Calculated properties

[BEEF-vdW] Sr3Mg4Au4 [Immm, orthorhombic], Li substitutional on Au (9-fold site), 1 in 12: N(E) within ~0.4 eV of EF = 0.510 states/eV per atom